First-principles data

transition-state theory on r2SCAN+rVV10 (no better than guessing on published processes) predicts that the initial uptake of RuO4 after the inhibitor (dimethylamino)trimethylsilane (100 Pa; a layer with a one-molecule gap in each cell wherever it stays, which leaves SiOCH with none) on bare Ru(0001) versus methylated amorphous SiO2 (a model of SiOCH), with 2.8 Si-CH3 and 1.4 OH per nm² (precursor at 10 Pa) (remark: this method missed its lab check on sticking probabilities; first steps on ideal surfaces, not a film's selectivity; one patch of a glass that a learned potential made; the slab may have a lower form; this approach missed its lab check on selectivity; uptake on Ru(0001) may be too high; uptake on SiOCH may be too low) has a log10(R_Ru(0001)/R_SiOCH) for uptake at 150 °C of 13.2, a log10(R_Ru(0001)/R_SiOCH) for uptake at 250 °C of 11.5 and a log10(R_Ru(0001)/R_SiOCH) for uptake at 350 °C of 10.2. r2SCAN meta-GGA gives an O atom (neighbours Ga at 1.82 Å (which has 4 O), Zn at 1.92 Å (4 O), In at 2.14 Å (6 O); 3.97 Å from the defect) at interstitial H (charge -1; as H on metal; nearest metals Zn at 1.7 Å, In at 1.8 Å, Zn at 2.9 Å, In at 3.2 Å and Ga at 3.3 Å) in reduced-density amorphous InGaZnO<sub>4</sub> (ρ = 4.75 g cm⁻³) (remark: not checked against measurements; a learned potential made the glass; usually not the lowest form at this charge; without the cell's charged background, about 0.2 eV higher per unit of positive charge; with the core hole its sign may differ) an O 1s binding energy shift without final-state effects, relative to the O average in the defect-free film of -0.64 eV and an initial-state ΔBE(O 1s) vs. the same atom without the defect of -0.50 eV. transition-state theory on HSE06-D3(BJ)//r2SCAN+rVV10 gives the reaction BuSH → SBu* + H* (by S-H scission, opening one of the surface's Si-O bonds; BuSH = butanethiol) on a-SiO<sub>2</sub> (4.1 Si-CH<sub>3</sub>/nm²) (10 Pa gas pressure, 1.45 nm² cell) (remark: r2SCAN+rVV10 missed its lab check on sticking probabilities; may include the release of crowding strain; one patch of a glass that a learned potential made; the product can fall back, so it assumes a further step that takes 1 s; the slab may have a lower form) a log10(net TOF / s⁻¹) at 150 °C, without competing reactions of -11.4, a log10(net TOF / s⁻¹) at 250 °C, without competing reactions of -11.9, a log10(net TOF / s⁻¹) at 350 °C, without competing reactions of -12.3 and a log10(net TOF / s⁻¹) at 450 °C, without competing reactions of -12.5. harmonic transition-state theory on RPBE//rev-vdW-DF2 gives PtCl(CO)* -> Pt(CO)* + Cl* on PtSi(011) with Si termination, in the b < a < c setting a log10 k<sub>fwd</sub> (s⁻¹) at 200 °C of 11.8, a log10 k<sub>fwd</sub> (s⁻¹) at 300 °C of 11.8, a log10 k<sub>fwd</sub> (s⁻¹) at 400 °C of 11.9 and a log10 of the backward rate constant in site⁻¹ s⁻¹ at 300 °C and unit coverages of 4.8. PBE0-D3(BJ) predicts that the gas-phase reaction Al(CH3)F2 → AlF + CH3F has a magnitude of the imaginary frequency at the transition state of 744 cm⁻¹, a TS Al···F distance (bond cleavage) of 1.793 Å, a TS Al···C distance (bond cleavage) of 2.633 Å and a d(C–F) at the transition state for the incipient bond of 1.842 Å. HSE06 (partly with r2SCAN force constants) + T-matrix and Boltzmann transport predicts that the P<sub>Ge</sub> defect in tetragonal GeO<sub>2</sub> (defect charge +1, conc. 1E20 cm-3, w/o free-carrier scattering, directional avg.) (remark: the same calculation in r2SCAN missed its lab check on dopants that give free carriers) has a phonon thermal conductivity at room temperature with the defect's mass mismatch but unchanged force constants of 49.7 W/m·K. r2SCAN ΔSCF on r2SCAN+rVV10 geometries gives a C atom (in C3H7Cl2Si; bonded to 3 H and C) of reacted Si(nPr)Cl3 (split into C3H7Cl2Si (on O) and Cl (with no bond to the surface)) on amorphous Al<sub>2</sub>O<sub>3</sub> with 7.2 OH groups/nm² (surface concentration Γ = 0.90 nm⁻²) (remark: not checked against measurements; one small patch, and a learned potential made the glass; the surface is metastable, as it has a lower form; other products may be lower) a core-level C 1s binding-energy shift (relative to C bonded to 3 H and C in gaseous Si(nPr)Cl3) of -0.93 eV, an initial-state part of the C 1s shift (relative to C bonded to 3 H and C in gaseous Si(nPr)Cl3) of -0.36 eV and a final-state (screening) part of the C 1s shift (relative to C bonded to 3 H and C in gaseous Si(nPr)Cl3) of -0.57 eV. r2SCAN-D4/SMD//B3LYP-D4 gives aqueous Si–O scission in a Si(OSiH<sub>3</sub>)<sub>2</sub>(OH)-OSiH<sub>3</sub> cluster used to model SiO<sub>2</sub> (H2O as the attacking species, ethylenediamine as the promoter) (extra explicit waters: 3, etchant: 1 M, mechanism: associative, path: alternative to the lowest found) (remark: this method missed its lab check) a free energy of activation ΔG<sub>act</sub> (25 °C, max. rise from reactants or any prior minimum) of 43.5 kJ/mol. harmonic transition-state theory on r2SCAN+rVV10//rev-vdW-DF2 gives the elementary step C<sub>2</sub>H<sub>2</sub>* + O* → CHC* + OH* on Ru(0001) (remark: the same calculation in rev-vdW-DF2 missed its lab check on barriers) a log10 k<sub>fwd</sub> (s⁻¹ per site, unit coverages) at 200 °C of -5.7, a log10 k<sub>fwd</sub> (s⁻¹ per site, unit coverages) at 300 °C of -2.3, a log10 k<sub>fwd</sub> (s⁻¹ per site, unit coverages) at 400 °C of 0.0 and a log10 of the backward rate constant in site⁻¹ s⁻¹ at 300 °C and unit coverages of 2.8. LAK + Landauer transport predicts that the Σ5 (110)/(7-10)[001] asymmetric tilt grain boundary in bcc Mo (remark: the same calculation in r2SCAN missed its lab check) has an area-specific resistance of 1.12 fΩ m², a mean electron reflection probability for incidence from the (110) grain of 54.7 %, a mean electron reflection probability for incidence from the (7-10) grain of 57.9 % and a specific Landauer conductance (per unit area) of 0.5027 ×10¹⁵ S/m². B2GP-PLYP-D3(BJ)//ωB97X-D3(BJ) gives the gas-phase dissociative ionization e⁻ + IrMeF → IrF⁺ + CH3 + 2 e⁻ (remark: not checked against measurements; a ground state's spin is unsure) a thermodynamic energy threshold E<sub>thr</sub> at 0 K of 12.29 eV. r2SCAN meta-GGA gives an O atom (neighbours Zn at 2.06 Å (which has 4 O), Zn at 2.15 Å (5 O), In at 2.18 Å (6 O), In at 2.28 Å (5 O); 2.84 Å from the defect) at an O vacancy (charge +1; the missing O was bonded to 2 In and 1 Zn; nearest metals In at 1.9 Å, In at 2.0 Å, Zn at 2.1 Å, Zn at 3.4 Å and Zn at 3.4 Å) in In-Zn-O in the amorphous phase (In:Zn at. ratio 1:1) (remark: not checked against measurements; a learned potential made the glass; it may ionize in a larger cell; this form is never the stable one in HSE06) a ¹⁷O Fermi contact term of -73.0 MHz, a principal ¹⁷O hyperfine coupling constant of smallest magnitude of -60.0 MHz, a principal ¹⁷O hyperfine coupling constant of intermediate magnitude of -61.0 MHz and a ¹⁷O hyperfine principal value (largest in magnitude) of -97.0 MHz. HSE06 on r2SCAN geometries predicts that an O atom (bonded to 3 In and 1 Zn; 3.11 Å from the defect) at an O vacancy holding one H (charge -1; as H on metal; the missing O was bonded to 2 In and 2 Zn; nearest metals In at 1.3 Å, In at 1.7 Å, In at 2.8 Å, Zn at 3.8 Å and Ga at 3.8 Å) in amorphous In-Ga-Zn-O (In:Ga:Zn = 3:1:2) (remark: such values missed their lab check; a learned potential made the glass; metals trap two of the electrons, and in HSE06 such forms are almost never as stable as charge +1; the sign means little, as η is near 1) has a ¹⁷O quadrupole coupling constant (C_Q) of 1.82 MHz. transition-state theory on RPBE with r2SCAN+rVV10's prefactor predicts that a single Rh adatom on Cu(110) (remark: the same calculation in r2SCAN+rVV10 missed its lab check on barriers) has a surface-diffusion hop rate per path, second-lowest-barrier direction, 25 °C of 8.8e-19 s⁻¹, a surface-diffusion hop rate per path, second-lowest-barrier direction, 100 °C of 1.3e-12 s⁻¹, a surface-diffusion hop rate per path, second-lowest-barrier direction, 250 °C of 1.3e-05 s⁻¹ and a surface-diffusion hop rate per path, second-lowest-barrier direction, 400 °C of 0.10 s⁻¹. r2SCAN+rVV10 gives Ir on W's site in 2H-WSe2 (P63/mmc) (remark: the spin is unsure) a number of unpaired electrons in the +1 charge state of 0.0, a number of unpaired electrons in the 0 charge state of 1, a number of unpaired electrons in the -1 charge state of 0.0 and a μ_Ir in the PAW sphere at defect charge state q = 0 of 0.16 μ_B. DFT-LDA gives polar orthorhombic Hf<sub>0.5</sub>Zr<sub>0.5</sub>O<sub>2</sub> (space group 29) with cation-site Ca at 3.12% and compensating O vacancies on 1.56% of the O sublattice (on a (001) polar-phase template at 0% epitaxial strain, in its own energetically favored orientation, one Zr<sub>16</sub>Hf<sub>15</sub>CaO<sub>63</sub> quasirandom configuration) (remark: not checked against measurements) an energy difference from the polar Pca2_1 film, E − E<sub>film</sub>(Pca2_1) of 0.0 meV per formula unit. ωB97M-V/C-PCM//B3LYP-D4 gives the aqueous cleavage of the Si-O bond of Si(CH3)2(OSi(CH3)3)-OSi(CH3)3 by acid hydrolysis with H3O⁺ (1 M etchant, +3 explicit H2O, direct reaction, no adduct formed) (remark: this method missed its lab check; the vibrations don't confirm a saddle; probably too high, as the hydronium must stay beside the bond) a free energy of activation ΔG<sub>act</sub> (25 °C, max. rise from reactants or any prior minimum) of 92.7 kJ/mol and a log10 of the per-bond transition state theory rate in s⁻¹ at 25 °C in 1 M etchant of -3.5. r2SCAN+rVV10//rev-vdW-DF2 predicts that loss of one H atom from adsorbed SiH<sub>2</sub>N(CH<sub>3</sub>)<sub>2</sub> to the surface, forming SiHN(CH<sub>3</sub>)<sub>2</sub>* and H*, on Si-terminated WSi<sub>2</sub>(112) in the tetragonal phase (remark: the same calculation in rev-vdW-DF2 missed its lab check) has an E<sub>a</sub> from the adsorbed reactant of 0.51 eV. HSE06 ΔSCF on r2SCAN geometries gives the (V<sub>N</sub>–H<sub>i</sub>) defect complex in beta-Si<sub>3</sub>N<sub>4</sub> (charge +2, on the N site with 3 Si at 1.73 Å, atom: N with 3 Si at 1.66 to 1.77 Å, 2.8 Å from the defect) (remark: such values missed their lab check) a N 1s binding energy shift with respect to the corresponding site in the pristine bulk of 1.75 eV and a N 1s BE shift referenced to the mean over N sites in the pristine host of 1.85 eV. PBE0-D3(BJ) gives the gas-phase reaction GaH2(OiPr) → GaH + iPrOH a magnitude of the imaginary frequency at the transition state of 1443 cm⁻¹, a Ga···H separation in the TS structure for the bond undergoing scission of 1.639 Å, a Ga···O separation in the TS structure for the bond undergoing scission of 1.976 Å and a r‡(O···H), forming of 1.397 Å. DD-r2SCAN gives the Ga<sub>P</sub> defect in InP (total spin moment of 3 μB in the +1 charge state and 2 μB in the 0 charge state) (remark: the same atoms are lower as another defect; the spin is unsure; such values missed their lab check) a vertical optical emission energy, conduction band to defect, charge +1 before capture of 0.72 eV, a vertical photoionisation energy for electron release from charge state 0 of 1.27 eV, a photon energy of vertical emission on hole capture at charge 0, if radiative of 0.21 eV and a vertical optical transition energy for hole ionization at q = +1 of 0.76 eV. optB86b-vdW predicts that monolayer MoSe2 on a polar monolayer of α-In2Se3-type Ga2Se3 (2×2 on √3×√3 cells, rotated by 30°, the polar layer strained to fit, the polar layer's dipole towards MoSe2, which lies on its fourfold side) (remark: not checked against measurements) has an E<sub>v</sub> vs. top-surface vacuum level of -5.090 eV and an E<sub>CBM</sub> − E<sub>vac</sub> (top side) of -4.024 eV. optB88-vdW//rev-vdW-DF2 gives C<sub>6</sub>H<sub>6</sub>* on Al-terminated γ-TiAl(110) (A = 1.37 nm²) (remark: not checked against measurements; at best metastable in rev-vdW-DF2; a forced packing, past saturation) a mean adsorption energy (per adsorbate, negative for favorable adsorption) at a surface density of 4.4 nm⁻² of 1.17 eV. LDA on r2SCAN+rVV10 geometries predicts that the 180° domain wall on (010) in polar orthorhombic (Pca21) HfO2 (with the tetragonal pattern reversed and the polar layers shifted by half a cell, at -3% biaxial strain across the polar axis) (remark: not checked against measurements; the cell's two walls differ) has a domain-wall energy of 310.8 mJ/m² and a barrier for the whole wall to move one step, with oxygen staying in its cation tetrahedron of 338.5 mJ/m². dielectric-dependent range-separated hybrid r2SCAN gives Mo-site Hf paired with a neighbouring Se vacancy in free-standing ML 2H-MoSe<sub>2</sub> a q at E<sub>F</sub> = E<sub>VBM</sub> + E<sub>g</sub>/2 of -1 e, a q<sub>max</sub> (stable charge states) of 1 e and a lowest stable charge state of -2 e. ωB97M-V//ωB97X-D3(BJ) predicts that gaseous Mo(OSiH2OSiH2OH)Cl4 has a 2S + 1 of the lowest-energy spin state of 2. r2SCAN-D4/SMD//B3LYP-D4 gives the aqueous cleavage of the Si-C bond of Si(OH)3-CH2SiH3 (a cluster model of SiC or SiCO) by HF2⁻ (no further explicit waters, etchant at 1 mol/L, associative path) (remark: this method missed its lab check; the change with temperature is unreliable; B3LYP-D4 and ωB97M-V disagree, so the saddle may be misplaced; with so few waters the separated reactants lie too high, so the etchant seems too reactive) a log10 of the per-bond transition state theory rate in s⁻¹ at 80 °C in 1 M etchant of -4.5. DD-r2SCAN gives the Ta<sub>i</sub> defect in Si (lowest-energy configuration for each charge state) an acceptor ionization energy (0/-1) of 0.91 eV, a pressure derivative of the (0/-1) level position above the valence-band maximum of -16 meV/GPa and a pressure coefficient of the depth of the (0/-1) charge transition level below the conduction band edge of -1 meV/GPa. In the lab, Si (Fd-3m) shows a defect level below the conduction band of 0.22 eV (for Ta, acceptor, probably interstitial). r2SCAN+rVV10 gives Hf-doped SrTiO<sub>3</sub> perovskite (1 Hf replacing Ti per 4 f.u.) ((001) film coherently strained to SrRuO<sub>3</sub>, space group P4) (remark: not checked against measurements; functionals give different space groups; for one orientation of the dopants) an effective number of neighbours coordinating hafnium of 6, a largest hafnium shift from the ideal position of 0.02 Å, an average bond length d<sub>av</sub> of Ti of 1.948 Å, a minimum bond length around Ti of 1.855 Å, an effective number of neighbours coordinating titanium of 5.8 and a largest titanium shift from the ideal position of 0.12 Å. B2GP-PLYP-D3(BJ)//ωB97X-D3(BJ) predicts that gas-phase negative ion formation via e⁻ + InHBr<sub>2</sub> → InBr<sub>2</sub>⁻ + H (remark: not checked against measurements) has a thermodynamic energy threshold E<sub>thr</sub> at 0 K of -0.68 eV. GGA-PBEsol predicts that Zr-doped SrTiO<sub>3</sub> perovskite (1 Zr replacing Ti per 4 f.u.) ((001) film with in-plane lattice fixed to that of LaNiO<sub>3</sub>, P4 symmetry, a ≤ b in pseudocubic axes, single domain, fixed strain, 0 K) (remark: the same calculation in r2SCAN+rVV10 missed its lab check; for one orientation of the dopants; the cell is polar, so this may be a frozen ferroelectric's response; omits the quantum motion that keeps real SrTiO3 non-polar) has a ΔD/(ε<sub>0</sub> ΔE) normal to the film between E = ±1 MV/cm of 44.5, a field-induced polarization perpendicular to the film at 1 MV/cm, for the stiffer field polarity of 3.60 μC cm⁻² and a volumetric energy storage density (ESD) at 1 MV/cm across the film thickness in the stiffer bias polarity of 1.75 J/cm³. ωB97M(2)//PBE0-D3(BJ) predicts that the gas-phase reaction Mo(CO)5(NCMe) → Mo(CO)4(NCMe) + CO (NCMe: acetonitrile) (remark: this method missed its lab check) has a bond dissociation enthalpy at 298 K of 155.0 kJ/mol.